1. amorphous multicomponent oxide with In, Ga and Zn cations in a mole ratio of 3:1:1, O atom (bonded to 2 In and 2 Zn; 3.38 Å from the defect) at an O vacancy holding one H (charge -1; as H on metal; the missing O was bonded to 2 In and 1 Zn; nearest metals Ga at 1.1 Å, Zn at 1.8 Å, Zn at 2.0 Å, In at 3.3 Å and Zn at 3.4 Å): DFT-r2SCAN (remark: not checked against measurements; a learned potential made the glass; it may ionize in a larger cell; metals trap two of the electrons, and in HSE06 such forms are almost never as stable as charge +1; without the cell's charged background, about 0.2 eV higher per unit of positive charge; with the core hole its sign may differ) initial-state O 1s binding-energy shift (relative to its element's mean in the defect-free film) -0.03 eV, initial-state O 1s binding-energy shift (relative to the same atom without the defect) 0.23 eV
2. amorphous InGaZnO4, O atom (bonded to 2 Ga and 1 Zn; 3.29 Å from the defect) at an O vacancy holding one H (charge -1; as H on metal; the missing O was bonded to 2 Ga and 1 Zn; nearest metals Ga at 1.9 Å, Zn at 2.5 Å, Ga at 2.9 Å, Ga at 3.1 Å and In at 3.6 Å): DFT-r2SCAN (remark: not checked against measurements; a learned potential made the glass; metals trap two of the electrons, and in HSE06 such forms are almost never as stable as charge +1; includes a lasting rearrangement of the glass; without the cell's charged background, about 0.2 eV higher per unit of positive charge; with the core hole its sign may differ) initial-state O 1s binding-energy shift (relative to its element's mean in the defect-free film) 0.07 eV, initial-state O 1s binding-energy shift (relative to the same atom without the defect) 0.04 eV
3. amorphous In-Ga-Zn oxide (In:Ga:Zn = 2:2:1), O atom (bonded to 2 Ga and 1 Zn; 2.65 Å from the defect) at interstitial H (charge -1; as a hydroxyl; nearest metals Ga at 2.6 Å, In at 2.6 Å, Ga at 2.6 Å, In at 2.7 Å and Ga at 3.1 Å): DFT-r2SCAN (remark: not checked against measurements; a learned potential made the glass; it may ionize in a larger cell; metals trap two of the electrons, and in HSE06 such forms are almost never as stable as charge +1; without the cell's charged background, about 0.2 eV higher per unit of positive charge; with the core hole its sign may differ) initial-state O 1s binding-energy shift (relative to its element's mean in the defect-free film) 0.48 eV, initial-state O 1s binding-energy shift (relative to the same atom without the defect) 0.19 eV
4. amorphous multicomponent oxide with In, Ga and Zn cations in a mole ratio of 5:1:6, O atom (bonded to 2 In and 1 Ga; 3.18 Å from the defect) at an O vacancy holding one H (charge -1; as H on metal; the missing O was bonded to 1 In, 1 Ga and 1 Zn; nearest metals In at 1.7 Å, In at 2.0 Å, In at 2.3 Å, Zn at 2.3 Å and Zn at 3.7 Å): DFT-r2SCAN (remark: not checked against measurements; a learned potential made the glass; the structure isn't a minimum in HSE06; metals trap two of the electrons, and in HSE06 such forms are almost never as stable as charge +1; without the cell's charged background, about 0.2 eV higher per unit of positive charge; with the core hole its sign may differ) initial-state O 1s binding-energy shift (relative to its element's mean in the defect-free film) -0.15 eV, initial-state O 1s binding-energy shift (relative to the same atom without the defect) -0.06 eV
5. amorphous multicomponent oxide with In, Ga and Zn cations in a mole ratio of 1:1:2, O atom (bonded to 2 In and 2 Zn; 2.36 Å from the defect) at interstitial H (charge -1; as H on metal; nearest metals In at 1.8 Å, In at 1.9 Å, Zn at 2.2 Å, Zn at 2.9 Å and Zn at 3.2 Å): DFT-r2SCAN (remark: not checked against measurements; a learned potential made the glass; usually not the lowest form at this charge; includes a lasting rearrangement of the glass; without the cell's charged background, about 0.2 eV higher per unit of positive charge; with the core hole its sign may differ) initial-state O 1s binding-energy shift (relative to its element's mean in the defect-free film) -0.10 eV, initial-state O 1s binding-energy shift (relative to the same atom without the defect) -0.08 eV
6. amorphous multicomponent oxide with In, Ga and Zn cations in a mole ratio of 10:1:1, O atom (neighbours In at 2.16 Å (which has 6 O), In at 2.19 Å (5 O), In at 2.21 Å (5 O), In at 2.41 Å (6 O); 1.77 Å from the defect) at an O vacancy (charge +2; the missing O was bonded to 3 In; nearest metals In at 1.7 Å, In at 2.3 Å, In at 2.4 Å, In at 3.1 Å and In at 3.3 Å): DFT-r2SCAN (remark: not checked against measurements; a learned potential made the glass; includes a lasting rearrangement of the glass; without the cell's charged background, about 0.2 eV higher per unit of positive charge; with the core hole its sign may differ) initial-state O 1s binding-energy shift (relative to its element's mean in the defect-free film) 0.42 eV, initial-state O 1s binding-energy shift (relative to the same atom without the defect) 0.65 eV
7. amorphous ternary oxide containing indium and gallium in a mole ratio of 1 to 1, O atom (bonded to 3 In and 1 Ga; 3.62 Å from the defect) at an O vacancy holding two H (charge +2; as one H on metal and a hydroxyl; the missing O was bonded to 2 In and 1 Ga; nearest metals Ga at 1.9 Å, In at 2.3 Å, In at 2.3 Å, Ga at 3.6 Å and In at 3.7 Å): DFT-r2SCAN (remark: not checked against measurements; a learned potential made the glass; without the cell's charged background, about 0.2 eV higher per unit of positive charge; with the core hole its sign may differ) initial-state O 1s binding-energy shift (relative to its element's mean in the defect-free film) 0.63 eV, initial-state O 1s binding-energy shift (relative to the same atom without the defect) 0.52 eV
8. amorphous multicomponent oxide with In, Ga and Zn cations in a mole ratio of 1:3:2, O atom (bonded to 2 Ga and 1 Zn; 3.31 Å from the defect) at an O vacancy holding one H (charge -1; as H on metal; the missing O was bonded to 1 In, 1 Ga and 2 Zn; nearest metals Ga at 1.5 Å, Zn at 1.9 Å, Zn at 2.6 Å, In at 2.7 Å and Ga at 3.6 Å): DFT-r2SCAN (remark: not checked against measurements; a learned potential made the glass; it may ionize in a larger cell; metals trap two of the electrons, and in HSE06 such forms are almost never as stable as charge +1; without the cell's charged background, about 0.2 eV higher per unit of positive charge; with the core hole its sign may differ) initial-state O 1s binding-energy shift (relative to its element's mean in the defect-free film) -0.65 eV, initial-state O 1s binding-energy shift (relative to the same atom without the defect) -0.64 eV
9. amorphous multicomponent oxide with In, Ga and Zn cations in a mole ratio of 2:1:1, O atom (bonded to 2 In and 1 Ga; 3.59 Å from the defect) at an O vacancy (charge 0; the missing O was bonded to 4 In; nearest metals In at 1.9 Å, In at 2.2 Å, In at 2.6 Å, In at 2.7 Å and Zn at 3.2 Å): DFT-r2SCAN (remark: not checked against measurements; a learned potential made the glass; with the core hole its sign may differ) initial-state O 1s binding-energy shift (relative to its element's mean in the defect-free film) -0.04 eV, initial-state O 1s binding-energy shift (relative to the same atom without the defect) 0.15 eV
10. amorphous Ga-Zn oxide (Ga:Zn = 5:1), O atom (bonded to 2 Ga and 1 Zn; 2.14 Å from the defect) at interstitial H (charge -1; as a hydroxyl; nearest metals Ga at 2.5 Å, Ga at 2.6 Å, Ga at 2.6 Å, Ga at 2.7 Å and Ga at 2.8 Å): DFT-r2SCAN (remark: not checked against measurements; a learned potential made the glass; metals trap two of the electrons, and in HSE06 such forms are almost never as stable as charge +1; without the cell's charged background, about 0.2 eV higher per unit of positive charge; with the core hole its sign may differ) initial-state O 1s binding-energy shift (relative to its element's mean in the defect-free film) 0.28 eV, initial-state O 1s binding-energy shift (relative to the same atom without the defect) 0.10 eV
11. amorphous multicomponent oxide with In, Ga and Zn cations in a mole ratio of 4:2:3, O atom (bonded to 2 In and 1 Ga; 2.48 Å from the defect) at interstitial H (charge -1; as H on metal; nearest metals In at 1.8 Å, In at 2.1 Å, Zn at 2.5 Å, Ga at 2.5 Å and Zn at 3.2 Å): DFT-r2SCAN (remark: not checked against measurements; a learned potential made the glass; usually not the lowest form at this charge; without the cell's charged background, about 0.2 eV higher per unit of positive charge; with the core hole its sign may differ) initial-state O 1s binding-energy shift (relative to its element's mean in the defect-free film) -0.24 eV, initial-state O 1s binding-energy shift (relative to the same atom without the defect) -0.15 eV
12. amorphous In-Ga-Zn oxide (In:Ga:Zn = 1:2:1), O atom (neighbours Ga at 1.88 Å (which has 4 O), Zn at 2.03 Å (4 O), Zn at 2.05 Å (4 O); 3.58 Å from the defect) at an O vacancy (charge +2; the missing O was bonded to 1 In and 2 Ga; nearest metals In at 1.8 Å, Ga at 2.1 Å, Ga at 2.9 Å, Zn at 3.2 Å and Ga at 3.3 Å): DFT-r2SCAN (remark: not checked against measurements; a learned potential made the glass; without the cell's charged background, about 0.2 eV higher per unit of positive charge; with the core hole its sign may differ) initial-state O 1s binding-energy shift (relative to its element's mean in the defect-free film) 0.72 eV, initial-state O 1s binding-energy shift (relative to the same atom without the defect) 1.01 eV
13. amorphous ternary oxide containing indium and gallium in a mole ratio of 1 to 5, O atom (bonded to 1 In and 2 Ga; 2.95 Å from the defect) at an O vacancy (charge +2; the missing O was bonded to 3 Ga; nearest metals Ga at 2.0 Å, Ga at 2.2 Å, Ga at 2.3 Å, Ga at 3.2 Å and Ga at 3.9 Å): DFT-r2SCAN (remark: not checked against measurements; a learned potential made the glass; without the cell's charged background, about 0.2 eV higher per unit of positive charge; with the core hole its sign may differ) initial-state O 1s binding-energy shift (relative to its element's mean in the defect-free film) 0.42 eV, initial-state O 1s binding-energy shift (relative to the same atom without the defect) 0.51 eV
14. amorphous In-Ga-Zn oxide (In:Ga:Zn = 3:1:2), O atom (bonded to 2 In and 1 Ga; 3.57 Å from the defect) at an O vacancy holding one H (charge +1; as H on metal; the missing O was bonded to 4 In; nearest metals In at 2.0 Å, In at 2.3 Å, In at 2.4 Å, In at 2.4 Å and In at 3.4 Å): DFT-r2SCAN (remark: not checked against measurements; a learned potential made the glass; the structure isn't a minimum in HSE06; includes a lasting rearrangement of the glass; without the cell's charged background, about 0.2 eV higher per unit of positive charge; with the core hole its sign may differ) initial-state O 1s binding-energy shift (relative to its element's mean in the defect-free film) -0.03 eV, initial-state O 1s binding-energy shift (relative to the same atom without the defect) 0.34 eV
15. amorphous In-Zn oxide (In:Zn = 1:2), O atom (bonded to 1 In and 2 Zn; to 2 In and 2 Zn without the defect; 1.59 Å from the defect) at interstitial H (charge -1; as a hydroxyl; nearest metals In at 2.6 Å, Zn at 2.7 Å, In at 2.8 Å, Zn at 2.8 Å and Zn at 2.9 Å): DFT-r2SCAN (remark: not checked against measurements; a learned potential made the glass; metals trap two of the electrons, and in HSE06 such forms are almost never as stable as charge +1; includes a lasting rearrangement of the glass; without the cell's charged background, about 0.2 eV higher per unit of positive charge; with the core hole its sign may differ) initial-state O 1s binding-energy shift (relative to its element's mean in the defect-free film) -0.33 eV, initial-state O 1s binding-energy shift (relative to the same atom without the defect) -0.22 eV
16. amorphous ternary oxide containing indium and zinc in a mole ratio of 5 to 1, O atom (bonded to 3 In and 1 Zn; to 2 In and 2 Zn without the defect; 2.75 Å from the defect) at an O vacancy holding two H (charge 0; as two H on metals; the missing O was bonded to 4 In and 1 Zn; nearest metals Zn at 1.7 Å, In at 2.4 Å, In at 2.6 Å, In at 2.7 Å and In at 2.7 Å): DFT-r2SCAN (remark: not checked against measurements; a learned potential made the glass; with the core hole its sign may differ) initial-state O 1s binding-energy shift (relative to its element's mean in the defect-free film) -0.38 eV, initial-state O 1s binding-energy shift (relative to the same atom without the defect) -0.26 eV
17. amorphous Ga-Zn oxide (Ga:Zn = 1:1), O atom (bonded to 2 Ga and 1 Zn; 3.09 Å from the defect) at an O vacancy (charge 0; the missing O was bonded to 1 Ga and 3 Zn; nearest metals Zn at 1.5 Å, Ga at 1.7 Å, Zn at 1.8 Å, Zn at 2.5 Å and Ga at 3.3 Å): DFT-r2SCAN (remark: not checked against measurements; a learned potential made the glass; with the core hole its sign may differ) initial-state O 1s binding-energy shift (relative to its element's mean in the defect-free film) -0.45 eV, initial-state O 1s binding-energy shift (relative to the same atom without the defect) -0.28 eV
18. amorphous multicomponent oxide with In, Ga and Zn cations in a mole ratio of 2:3:1, O atom (bonded to 2 In and 1 Ga; 3.14 Å from the defect) at an O vacancy holding two H (charge +2; as one H on metal and a hydroxyl; the missing O was bonded to 2 In, 1 Ga and 1 Zn; nearest metals Ga at 1.8 Å, In at 2.2 Å, Zn at 2.5 Å, In at 2.5 Å and In at 3.6 Å): DFT-r2SCAN (remark: not checked against measurements; a learned potential made the glass; without the cell's charged background, about 0.2 eV higher per unit of positive charge; with the core hole its sign may differ) initial-state O 1s binding-energy shift (relative to its element's mean in the defect-free film) 0.13 eV, initial-state O 1s binding-energy shift (relative to the same atom without the defect) 0.10 eV
19. amorphous multicomponent oxide with In, Ga and Zn cations in a mole ratio of 1:3:6, O atom (bonded to 2 In and 2 Zn; 3.68 Å from the defect) at an O vacancy holding one H (charge -1; as H on metal; the missing O was bonded to 1 In and 2 Zn; nearest metals Zn at 1.8 Å, In at 2.1 Å, Zn at 2.8 Å, Zn at 2.8 Å and Zn at 3.0 Å): DFT-r2SCAN (remark: not checked against measurements; a learned potential made the glass; it may ionize in a larger cell; metals trap two of the electrons, and in HSE06 such forms are almost never as stable as charge +1; without the cell's charged background, about 0.2 eV higher per unit of positive charge; with the core hole its sign may differ) initial-state O 1s binding-energy shift (relative to its element's mean in the defect-free film) -0.09 eV, initial-state O 1s binding-energy shift (relative to the same atom without the defect) -0.01 eV
20. amorphous ternary oxide containing gallium and zinc in a mole ratio of 1 to 5, O atom (bonded to 4 Zn; 3.31 Å from the defect) at an O vacancy holding two H (charge +2; as one H on metal and a hydroxyl; the missing O was bonded to 4 Zn; nearest metals Zn at 2.1 Å, Zn at 2.2 Å, Zn at 2.3 Å, Zn at 2.8 Å and Zn at 3.7 Å): DFT-r2SCAN (remark: not checked against measurements; a learned potential made the glass; without the cell's charged background, about 0.2 eV higher per unit of positive charge; with the core hole its sign may differ) initial-state O 1s binding-energy shift (relative to its element's mean in the defect-free film) 0.32 eV, initial-state O 1s binding-energy shift (relative to the same atom without the defect) 0.22 eV
21. a-Ga2O3, O atom (bonded to 3 Ga; 2.80 Å from the defect) at an O vacancy holding one H (charge +1; as H on metal; the missing O was bonded to 3 Ga; nearest metals Ga at 1.7 Å, Ga at 1.8 Å, Ga at 2.4 Å, Ga at 3.0 Å and Ga at 3.1 Å): DFT-r2SCAN (remark: not checked against measurements; a learned potential made the glass; includes a lasting rearrangement of the glass; without the cell's charged background, about 0.2 eV higher per unit of positive charge; with the core hole its sign may differ) initial-state O 1s binding-energy shift (relative to its element's mean in the defect-free film) 0.71 eV, initial-state O 1s binding-energy shift (relative to the same atom without the defect) 0.74 eV
22. amorphous ternary oxide containing indium and zinc in a mole ratio of 1 to 3, O atom (bonded to 2 In and 2 Zn; to 3 In and 2 Zn without the defect; 3.99 Å from the defect) at interstitial H (charge +1; as a hydroxyl; nearest metals Zn at 2.4 Å, Zn at 2.4 Å, Zn at 2.4 Å, In at 2.5 Å and In at 2.7 Å): DFT-r2SCAN (remark: not checked against measurements; a learned potential made the glass; without the cell's charged background, about 0.2 eV higher per unit of positive charge; with the core hole its sign may differ) initial-state O 1s binding-energy shift (relative to its element's mean in the defect-free film) 0.24 eV, initial-state O 1s binding-energy shift (relative to the same atom without the defect) 0.09 eV
23. amorphous In2O3, O atom (bonded to 3 In; 3.21 Å from the defect) at an O vacancy (charge +2; the missing O was bonded to 4 In; nearest metals In at 2.2 Å, In at 2.5 Å, In at 2.9 Å, In at 3.0 Å and In at 3.6 Å): DFT-r2SCAN (remark: not checked against measurements; a learned potential made the glass; without the cell's charged background, about 0.2 eV higher per unit of positive charge; with the core hole its sign may differ) initial-state O 1s binding-energy shift (relative to its element's mean in the defect-free film) 0.40 eV, initial-state O 1s binding-energy shift (relative to the same atom without the defect) 0.27 eV
24. amorphous In-Ga oxide (In:Ga = 2:1), O atom (bonded to 1 In and 2 Ga; 3.93 Å from the defect) at interstitial H (charge -1; as a hydroxyl; nearest metals In at 2.4 Å, In at 2.5 Å, In at 2.6 Å, Ga at 2.8 Å and In at 3.1 Å): DFT-r2SCAN (remark: not checked against measurements; a learned potential made the glass; the structure isn't a minimum in HSE06; it may ionize in a larger cell; metals trap two of the electrons, and in HSE06 such forms are almost never as stable as charge +1; without the cell's charged background, about 0.2 eV higher per unit of positive charge; with the core hole its sign may differ) initial-state O 1s binding-energy shift (relative to its element's mean in the defect-free film) -0.53 eV, initial-state O 1s binding-energy shift (relative to the same atom without the defect) 0.04 eV
25. amorphous ternary oxide containing indium and zinc in a mole ratio of 2 to 1, O atom (bonded to 3 In and 1 Zn; 2.86 Å from the defect) at interstitial H (charge -1; as H on metal; nearest metals Zn at 1.6 Å, Zn at 1.7 Å, In at 3.0 Å, Zn at 3.3 Å and In at 3.4 Å): DFT-r2SCAN (remark: not checked against measurements; a learned potential made the glass; usually not the lowest form at this charge; without the cell's charged background, about 0.2 eV higher per unit of positive charge; with the core hole its sign may differ) initial-state O 1s binding-energy shift (relative to its element's mean in the defect-free film) -0.12 eV, initial-state O 1s binding-energy shift (relative to the same atom without the defect) 0.10 eV
26. amorphous ternary oxide containing indium and zinc in a mole ratio of 1 to 1, O atom (bonded to 3 Zn; 3.59 Å from the defect) at an O vacancy (charge +2; the missing O was bonded to 2 In and 1 Zn; nearest metals In at 2.0 Å, In at 2.1 Å, Zn at 2.8 Å, Zn at 3.3 Å and Zn at 3.5 Å): DFT-r2SCAN (remark: not checked against measurements; a learned potential made the glass; without the cell's charged background, about 0.2 eV higher per unit of positive charge; with the core hole its sign may differ) initial-state O 1s binding-energy shift (relative to its element's mean in the defect-free film) -0.31 eV, initial-state O 1s binding-energy shift (relative to the same atom without the defect) 0.03 eV
27. amorphous multicomponent oxide with In, Ga and Zn cations in a mole ratio of 4:1:1, O atom (neighbours Ga at 1.88 Å (which has 4 O), In at 2.22 Å (6 O), Zn at 2.28 Å (5 O), In at 2.35 Å (6 O)), quenched structure 3, no defects: DFT-r2SCAN (remark: not checked against measurements; a learned potential made the glass) initial-state O 1s binding-energy shift (relative to its element's mean in the defect-free film) 0.09 eV